Computed values

(100) silicon with a 2×1 dimer reconstruction and every dimer atom singly F-terminated, etch step Br2(g) → Br (on a further Si) + Br (on a further Si), with the surface's Si-Si parted (the first reaction of Br2 near the Si-Si back bond of (*Si)SiF3; once the site has reacted with 2 F2), 1.18 nm² surface cell
functional: r²SCAN+rVV10
Br-Br distance at the transition state (a bond that the reaction breaks): 2.35 Å